Calculated properties

InGa3As4 in Pmm2, -0.5% biaxial strain in the (010) plane by DFT-PBEsol => energy relative to the unstrained structure 0.509 meV/atom, average of the two in-plane principal stresses (tension taken as positive) -0.686 GPa
Na2PdH6 in Fm-3m, +1% uniaxial strain along [001] by PET-MAD-S 1.6 (machine-learned potential) => energy relative to the unstrained structure 0.155 meV/atom, uniaxial stress σ (positive in tension) 0.456 GPa
Rb2OsO2F4 in C2/m, +0.75% shear strain between [010] and [100] by DFT-PBEsol => energy relative to the unstrained structure 0.043 meV/atom, σ_shear 0.111 GPa
zincblende cadmium selenide, +3% uniaxial strain along [110] by bond-order (force field) => energy relative to the unstrained structure 4.118 meV/atom, uniaxial stress σ (positive in tension) 1.621 GPa
BeZn3Te4 in P-43m, +0.75% biaxial strain in the (111) plane by DFT-r2SCAN => energy relative to the unstrained structure 1.073 meV/atom, average of the two in-plane principal stresses (tension taken as positive) 0.834 GPa
In5AlN3P3 in P3m1, +5.4% shear strain between [0001] and [1-100] by PET-OMat-S (machine-learned potential) => energy relative to the unstrained structure 5.517 meV/atom, σ_shear 1.633 GPa
In2AlNAs2 in I-4m2, +1% biaxial strain in the (001) plane, other dimensions held by MS1 => energy relative to the unstrained structure 2.059 meV/atom, average of the two in-plane principal stresses (tension taken as positive) 1.728 GPa
NbVO5 in Pmn21, +2.4% biaxial strain in the (001) plane by DFT-PBEsol => energy relative to the unstrained structure 7.412 meV/atom, average of the two in-plane principal stresses (tension taken as positive) 3.602 GPa
titanium nitride bromide in R-3m, -1% uniaxial strain along [11-20] by r²SCAN+rVV10 => energy relative to the unstrained structure 0.732 meV/atom, uniaxial stress σ (positive in tension) -1.464 GPa
9R-barium ruthenate in R-3m, -2.4% uniaxial strain along [11-20] by PET-OMat-S (machine-learned potential) => energy relative to the unstrained structure 3.306 meV/atom, uniaxial stress σ (positive in tension) -3.217 GPa
hcp nickel in P63/mmc, +4.5% shear strain between [1-100] and [11-20] by ADP (force field) => energy relative to the unstrained structure 5.285 meV/atom, σ_shear 3.422 GPa
B27 titanium monosilicide, +0.8% biaxial strain in the (100) plane by PET-MAD-S 1.6 (machine-learned potential) => energy relative to the unstrained structure 1.700 meV/atom, average of the two in-plane principal stresses (tension taken as positive) 2.251 GPa
InAl2NP2 in Imm2, -1.5% biaxial strain in the (001) plane by DFT-r2SCAN => energy relative to the unstrained structure 3.782 meV/atom, average of the two in-plane principal stresses (tension taken as positive) -2.195 GPa
Mg2CdZnO4 in R3m, +3% uniaxial strain along [0001] by DFT-r2SCAN => energy relative to the unstrained structure 7.786 meV/atom, uniaxial stress σ (positive in tension) 8.322 GPa
HfNiCuIn in F-43m, -2% biaxial strain in the (001) plane by PET-OMat-S (machine-learned potential) => energy relative to the unstrained structure 5.183 meV/atom, average of the two in-plane principal stresses (tension taken as positive) -2.607 GPa
indium nitride in F-43m, +2.4% biaxial strain in the (001) plane by DFT-r2SCAN => energy relative to the unstrained structure 6.893 meV/atom, average of the two in-plane principal stresses (tension taken as positive) 2.955 GPa
InGaAl3N5 in R3m, -1.5% biaxial strain in the (0001) plane by PET-OMAD-S (machine-learned potential) => energy relative to the unstrained structure 6.548 meV/atom, average of the two in-plane principal stresses (tension taken as positive) -6.196 GPa
Mg2Zn2S3Te in R3m, +0.75% biaxial strain in the (0001) plane by SevenNet-l3i5 (machine-learned potential) => energy relative to the unstrained structure 0.740 meV/atom, average of the two in-plane principal stresses (tension taken as positive) 0.655 GPa
ordered AlAs0.2Sb0.8 in R3m, +3% uniaxial strain along [1-100] by PET-OMat-S (machine-learned potential) => energy relative to the unstrained structure 6.108 meV/atom, uniaxial stress σ (positive in tension) 2.267 GPa
TaIrGe in F-43m, +2% biaxial strain in the (110) plane by DFT-PBEsol => energy relative to the unstrained structure 14.38 meV/atom, average of the two in-plane principal stresses (tension taken as positive) 6.303 GPa
Ta2Co in I4/mcm, -1% biaxial strain in the (110) plane by PET-OMAD-S (machine-learned potential) => energy relative to the unstrained structure 2.244 meV/atom, average of the two in-plane principal stresses (tension taken as positive) -2.368 GPa
wurtzite boron phosphide, +1% biaxial strain in the (10-10) plane by TM => energy relative to the unstrained structure 3.157 meV/atom, average of the two in-plane principal stresses (tension taken as positive) 4.468 GPa
magnesium boron nitride in P4/mmm, +1% biaxial strain in the (001) plane by DFT-r2SCAN => energy relative to the unstrained structure 1.729 meV/atom, average of the two in-plane principal stresses (tension taken as positive) 2.811 GPa
ordered ZnS0.75Te0.25 in R3m, -1.5% uniaxial strain along [0001] by vdW-DF3-opt2 => energy relative to the unstrained structure 1.636 meV/atom, uniaxial stress σ (positive in tension) -1.602 GPa